Calculated properties

* Ca₄N₂S (Cmcm), (001) slab, terminated by a half layer of CaS, with Ca beneath, from the bulk band edges: r²SCAN VBM depth below vacuum 2.6 eV